{"compound": "dissociation of adsorbed Ir(CH2CHCH2)(CO)3 into adsorbed Ir(CH2CCH2)(CO)3 and H on NH-precovered Ir(111) (5.6 NH per nm²)", "system": "1.61 nm² surface supercell", "method": "harmonic transition-state theory on rev-vdW-DF2", "remark": "this method missed its lab check on clean surfaces' barriers; a bond is so stretched that an adsorbate may be little more than its pieces; a ligand is bound by another atom than usual; the layer rearranges into a higher form than its reference, and a lower one may exist; an adsorbed state may be short-lived; the layer has a lower arrangement that the search missed; the search may have missed a lower arrangement of the layer; may be too fast, as any rise to the separated fragments isn't counted", "200 °C forward rate constant, log10(k/s⁻¹)": 11.1, "300 °C forward rate constant, log10(k/s⁻¹)": 11.5, "400 °C forward rate constant, log10(k/s⁻¹)": 11.7}